Crystal, System, Theory, Remark, d(C–H) [angstrom], Interatomic distance between bonded C atoms [angstrom], Height above the topmost non-hydrogen atom of the adsorbate-free surface [angstrom]
"Mo(110)-(2×1)-O (θ = 1/2, 3-fold hollow sites)", "C atom (in C3H8N; bonded to 3 H and C) of reacted Hf(NEtMe)4 (split into C9H24HfN3 (on Mo and O) and C3H8N (on Mo)), coverage 0.55 per nm²", r2SCAN+rVV10, other products may be lower, 1.09, 1.52, 2.8
amorphous Si3N4 with surface densities of 4.3 F per nm² and 4.3 NH per nm², "C atom (bonded to H and 2 C; one of 3 alike) of intact adsorbed pyridine, coverage 0.86 per nm²", r2SCAN+rVV10, "one small patch, and a learned potential made the glass; the surface is metastable, as it has a lower form", 1.08, 1.39, 2.2